Calculated properties

Calculations on a thin film exposing the (110) face of CuGaAl (≈8 Å thick, Al → Si substitution at the outermost Al sites) with GGA-PBE yield a work function of 4.65 eV.
With PBE+D4, we obtain for the (11-20) surface of InGaNSb in P3m1 (5.8 Å film) a work function of 4.58 eV.
Calculations on a thin film exposing the (110) face of Sc2PtZn (≈9 Å thick, Sc → Lu substitution at the outermost Sc sites) with GGA-PBEsol yield a work function of 3.53 eV.
Calculations on a (001) film of Ta2NbGe4Si2 (about 13 Å thick (on the ordered crystal's own axes), with V for the outermost Ge) with r²SCAN (remark: doubtful) yield a work function of 4.30 eV.
Calculations on CoNiAs2(0 0 1) surface in Pnnm, No. 58 (3.6 Å slab) with GGA-PBE yield a work function of 4.85 eV.
With GGA-PBEsol, we obtain for a thin film exposing the (10-10) face of molybdenum monocarbide (roughly 8 angstroms thick) a work function of 4.66 eV.
With GGA-PBEsol, we obtain for YInN2(1 1 0) surface in P4/mmm, No. 123 (7.2 Å slab) a work function of 3.84 eV.
With PBE+D3(BJ), we obtain for a free-standing 2D crystal of zirconium ditelluride in P-3m1, No. 164 (5L) a work function of 4.86 eV.
Calculations on the (110) surface of Li2AgSn in F-43m (7.0 Å film) with GGA-PBE yield a work function of 3.96 eV.
Calculations on AgBiPI(11-20) surface in R3m, No. 160 (6.1 Å slab) with PBEsol+D3(BJ) yield a work function of 4.04 eV.
Calculations on PtNiGeSi(0 1 0) surface in P21/m, No. 11 (5.4 Å slab) with r²SCAN yield a work function of 4.79 eV.
Calculations on CoNiGe2(0 1 0) surface in Pmn21, No. 31 (10.7 Å slab) with LDA yield a work function of 4.66 eV.
Calculations on the (110) surface of beta-LiPb in Pm-3m (22.7 Å film) with r²SCAN yield a work function of 3.63 eV.
Calculations on the (010) surface of TiW in Cmmm (4.5 Å film) with GGA-PBEsol yield a work function of 4.74 eV.
With GGA-PBE, we obtain for the (110) surface of Ti2TaWN2 in P4mm (8.6 Å film) a work function of 3.64 eV.
With r2SCAN+D3(BJ)-ATM, we obtain for v_Ga^{0} (site 3 of 4) in a sheet of In2Ga4SeS5 (simulation box of 36 atoms) a work function of 5.98 eV.
Calculations on europium(II) sulfide(0 0 1) surface in Fm-3m, No. 225 (5.7 Å slab) with GGA-PBEsol yield a work function of 2.40 eV. In the lab, EuS (cubic, Fm-3m) shows a work function of 3.3 eV.
Calculations on tetragonal tungsten disilicide(0 0 1) surface in I4/mmm, No. 139 (3.9 Å slab) with LDA yield a work function of 4.64 eV. In the lab, WSi2 (I4/mmm) shows a work function of 4.7 eV (300 K).
Calculations on the (100) surface of B11 TiAg in P4/nmm (5.7 Å film) with GGA-PBEsol yield a work function of 3.72 eV.
Calculations on the (11-20) surface of RhCo in P-6m2 (5.3 Å film) with GGA-PBE yield a work function of 4.54 eV.
With GGA-PBEsol, we obtain for a free-standing 2D crystal of Nb3S3Te2Se (remark: doubtful) a work function of 5.09 eV.
With GGA-PBE, we obtain for the (010) surface of Ni2Si in Pnma (5.6 Å film) a work function of 4.78 eV. Experimentally, Ni2Si (Pnma) has a work function of 4.94 eV.
With GGA-PBE, we obtain for the (010) surface of NbWO4 in Cmmm (14.2 Å film) a work function of 4.94 eV.
Calculations on the (100) surface of Co2HfSi2 in I4/mmm (5.5 Å film) with GGA-PBE yield a work function of 4.54 eV.